r2SCAN+rVV10 predicts that the (010) surface of HfSn15H64 (P1) has a surface energy of 0.07 J/m2. r2SCAN gives the (112) surface of Ti5Ru6Al (Immm) a surface energy of 3.01 J/m2. r2SCAN gives a (101)-oriented ordered Mg0.2Cd0.8Te surface (I-4m2, tetragonal) a surface energy of 0.35 J/m2. r2SCAN+rVV10 predicts that a (100)-oriented Li2Mg3Cl8 surface (C2/m, monoclinic) has a surface energy of 0.13 J/m2. r2SCAN gives a (110)-oriented HgBeSe2 surface (I-42d, tetragonal) a surface energy of 0.33 J/m2. r2SCAN gives the (111) surface of TiVMo2 (Fm-3m) a surface energy of 2.75 J/m2. r2SCAN gives the (101) surface of AgMg2GaTe4 (I-4) a surface energy of 0.42 J/m2. r2SCAN gives a (111)-oriented NaAg7Ga8O16 surface (P1, triclinic) (remark: may be polar) a surface energy of 1.02 J/m2. r2SCAN predicts that a (210)-oriented La16NiSi11 surface (P-4, tetragonal) (no spin) has a surface energy of 0.97 J/m2. r2SCAN predicts that a (100)-oriented Ti3SnC surface (Pm-3m, cubic) has a surface energy of 1.59 J/m2. r2SCAN+rVV10 gives a (10-17)-oriented KScO2 surface (R-3m, rhombohedral) a surface energy of 0.92 J/m2. r2SCAN gives a (100)-oriented YCu6Al6 surface (Immm, orthorhombic) a surface energy of 1.67 J/m2. r2SCAN gives a (0001)-oriented ZrPt3 surface (P63/mmc, hexagonal) a surface energy of 1.77 J/m2. r2SCAN gives a (111)-oriented HfTa11Si24 surface (C2, monoclinic) a surface energy of 2.05 J/m2. r2SCAN predicts that a (110)-oriented CrCoPt2 surface (P4/mmm, tetragonal) has a surface energy of 2.27 J/m2. r2SCAN+rVV10 gives a (10-12)-oriented Pr2LuBi3 surface (P-3m1, trigonal) a surface energy of 0.68 J/m2. r2SCAN+rVV10 predicts that the (101) surface of Hg3ZnTe4 (I-42m) has a surface energy of 0.36 J/m2. r2SCAN predicts that the (01-12) surface of GaBO3 (P3121) has a surface energy of 0.68 J/m2. PBEsol predicts that a (0001)-oriented Sc6O surface (P-31m, trigonal) has a surface energy of 1.45 J/m2. r2SCAN gives a (021)-oriented CeSiO surface (Cmcm, orthorhombic) a surface energy of 0.89 J/m2. r2SCAN predicts that a (01-12)-oriented Sr3Ga4O9 surface (R32, rhombohedral) has a surface energy of 0.71 J/m2. r2SCAN gives a (21-30)-oriented Hf6CoAl2 surface (P-62m, hexagonal) (no spin) a surface energy of 2.05 J/m2. r2SCAN predicts that a (100)-oriented X1-gadolinium oxyorthosilicate surface has a surface energy of 0.85 J/m2. r2SCAN+rVV10 gives a (21-30)-oriented BaMo3Te3 surface (P63/m, hexagonal) (remark: perhaps lowered by a distortion) a surface energy of 0.57 J/m2.